Computed values

When PtGe(001) on a HfGe₂(010) substrate is calculated with r2SCAN+rVV10, the work of separation (WoS) is 2.58 J m⁻², the shortest nearest-neighbour distance across the interface is 2.58 Å and the contact potential difference Φ(film) − Φ(substrate) is 0.949 eV.